First-principles data

Crystal; Symmetry; Case; Method; Result
B20 nickel monosilicide; P213; +2.4% (001) biaxial strain, out-of-plane dimension fixed; PBEsol; "density of states N(E) averaged over approximately EF ± 0.2 eV 0.350 states/eV per atom; strain energy 15.34 meV/atom; average in-plane stress (tensile positive) 8.774 GPa"
CoPd2NiGe4; Pm; -; LDA; density of states N(E) averaged over approximately EF ± 0.2 eV 0.314 states/eV per atom